Simulation summary

## tetragonal Pb₃MgS₄ in I4/mmm
r2SCAN+rVV10 results
density: 6.60 g/cm³
cohesive energy: 3.78 eV/atom

## rhombohedral KBa₃Bi₃SnO₁₂ in R3̄m
r2SCAN+rVV10 results
density: 7.51 g/cm³
energy above competing phases: 13 meV/atom
cohesive energy: 4.66 eV/atom
states at Fermi level: 0.07 per eV per atom

## hexagonal HgNiO₃ in P6₃/m, no spin
r2SCAN+U results
density: 8.31 g/cm³

## cubic K₄Sr₂₈Sn₁₁Bi₂₈ in P23
r2SCAN+rVV10 results
density: 5.93 g/cm³
energy above competing phases: 71 meV/atom
cohesive energy: 3.14 eV/atom